DFT results

formula; functional; remark; thermochemical reaction threshold ΔE(0 K) [eV]
the gas-phase dissociative ionization e⁻ + SeOF2 → SeOF + F⁺ + 2 e⁻; PBE0-D3(BJ)//ωB97X-D3(BJ); not checked against measurements; 21.02
reaction NiO(OH)(g) + e⁻ → Ni(OH)⁻(g) + O(g); CCSD(T)//ωB97X-D3(BJ); "not checked against measurements; a ground state's spin is unsure"; 2.84
gas-phase dissociative electron attachment e⁻ + InH2(OEt) → InH(OEt) + H⁻; CCSD(T)//ωB97X-D3(BJ); not checked against measurements; 2.24
gas-phase dissociative ionization e⁻ + Pt(MeCp)Me3 → Pt(MeCp)Me2 + CH3⁺ + 2 e⁻; B2GP-PLYP-D3(BJ)//ωB97X-D3(BJ); not checked against measurements; 12.08